Computed values

| Compound | Symmetry | System | Theory | Remark | Result |
|---|---|---|---|---|---|
| Ga2S2Te | Cc | (010) facet, slab thickness = 10.4 Å | DFT-LDA | - | ionization potential 5.43 eV |
| Sc5Pd4Zn | P4/mmm | (110) facet, slab thickness = 9.2 Å | r²SCAN+rVV10 | - | work function 3.71 eV |
| TiTaW4 | Cmmm | (100) facet, slab thickness = 8.9 Å | PET-OMAD-S (machine-learned potential) | - | surface energy γ 3.06 J/m2 |
| BaAg2Al | P6_3/mmc | - | GGA-PBEsol | - | bulk modulus B 46 GPa |
| Zr4NiCu | P4/mcc | Cu_Zr^{0} center, 24-atom cell, chemical potentials of the pure elements | r²SCAN+SOC | doubtful: it includes the strain energy of another functional's geometry | E_form 0.73 eV |
| RhZn7 | Fm-3m | C_i^{0} center, Zn-rich case, periodic cell with 32 atoms | GGA-PBEsol | doubtful | E_form 2.95 eV |
| Y2VO5 | C2/c | In substituting for V, 1 in 4 | HISS | - | theoretical width of the largest electronic gap close to E_F 3.457 eV; theoretical E_LUMO − E_HOMO 3.457 eV; net spin magnetisation per cell 2 Bohr magnetons; largest single-site spin moment (m_max) 0.783 Bohr magnetons |
| LaZn3Al | I4mm | - | r²SCAN | - | electronic density of states near the Fermi level (within about 0.2 eV) 0.397 states/eV per atom |
| NiPbF6 | R-3 | (10-10) facet, slab thickness = 6.0 Å | HISS | - | largest single-site spin moment (m_max) 1.804 Bohr magnetons |
| Ni4CuAl3 | P4/mmm | (110) facet, slab thickness = 8.1 Å | GGA-PBEsol | - | work function 4.78 eV |
| Rb2PdF5 | P4/mmm | Br_F center (6-fold site), on 1 of 20 sublattice sites | WC | doubtful: it includes the strain energy of another functional's geometry | substitution energy 2.00 eV |
| AuCrTe2 | R-3m | - | PET-OMat-S (machine-learned potential) | - | Hill shear modulus 16.30 GPa; E_Hill 44.00 GPa; elastic stiffness c11 58.67 GPa; elastic stiffness c12 23.37 GPa; elastic stiffness c13 39.50 GPa; elastic stiffness c33 187.9 GPa |
| ordered HfSe0.5Te1.5 | Pm | two-dimensional (2D) nanosheet, thickness of 2 layers | HSE06+D3(BJ) | doubtful | conduction band minimum below the vacuum level 4.71 eV |
| LaY4Al2 | R-3m | (10-11) facet, slab thickness = 9.0 Å | HSE | doubtful: it includes the strain energy of another functional's geometry | surface energy γ 1.17 J/m2 |
| MgZnIn | P-6m2 | (11-20) facet, slab thickness = 13.9 Å | rVV10 | - | electronic density of states near the Fermi level (within about 0.2 eV) 0.410 states/eV per atom |
| Cs3CrF6 | Fm-3m | - | vdW-DF | - | largest single-site spin moment (m_max) 2.730 Bohr magnetons |
| YRhZn | P-62m | (10-10) facet, slab thickness = 6.1 Å | MS-PBEl | doubtful: it includes the strain energy of another functional's geometry | surface energy γ 1.45 J/m2 |
| WMoSe2Te2 | Cm | - | GW (G0W0 from r²SCAN) | - | theoretical band-gap energy 1.25 eV |
| Cd4SSe2Te | Amm2 | - | revTPSS | - | enthalpy of formation -0.48 eV/atom |
| In2Al4N5As | P3m1 | Al_i^{0} center, 48-atom cell, chemical potentials of the pure elements | AM05 | doubtful: it includes the strain energy of another functional's geometry | E_form 2.65 eV |
| MgInAlSe4 | I-4 | Si_Al center, on 1 of 8 sublattice sites | GGA-PBEsol | - | substitution energy 2.27 eV |
| HfNbTi2O8 | Immm | neutral Hf-on-Ti antisite, 36-atom cell, from the pure elements | SevenNet-0 (machine-learned potential) | - | E_form -1.40 eV |
| InSn2Sb3 | I4/mmm | - | DFT-LDA | doubtful | electronic density of states near the Fermi level (within about 0.4 eV) 0.499 states/eV per atom |
| Pt2Pd3Cu | P4/mmm | (110) surface, 3.9 Å film | HSE | - | theoretical band-gap energy 0.00 eV |